amorphous InGaZnO$_{4}$, O atom (neighbours Ga at 1.90 Å (which has 4 O), In at 2.11 Å (5 O), In at 2.13 Å (5 O); 2.66 Å from the defect) at an O vacancy holding one H (charge -1; as H on metal; the missing O was bonded to 1 In, 1 Ga and 1 Zn; nearest metals In at 1.8 Å, Zn at 1.9 Å, Ga at 2.1 Å, In at 2.7 Å and In at 3.5 Å)
functional: LAK on r²SCAN geometries
remark: such values missed their lab check; a learned potential made the glass; it may ionize in a larger cell; metals trap two of the electrons, and in HSE06 such forms are almost never as stable as charge +1
¹⁷O QCC (C_Q): 3.42 MHz
asymmetry parameter η of the electric field gradient tensor: 0.60